According to HSE06+D3(BJ), C23H25NO4 (#2) (remark: doubtful: the cell isn't fully relaxed) has a lowest optical phonon frequency at Γ (imaginary shown as negative) of 29.17 cm^-1. At the r2SCAN meta-GGA level, Zr4NiGa intermetallic (#124) (pressure: 9 GPa) shows a ΔV/V0 of -6.645 %.